crystal  space group  functional  remark  result  observed
Na2SO3  P-3, #147  vdW-DF-cx  -  formation energy -1.75 eV/atom  formation enthalpy = -261.2 kcal/mol (291 K)
cubic RbMnF3  -  BLYP  in its own antiferromagnetic order  net magnetic moment 0.00 μB/atom  -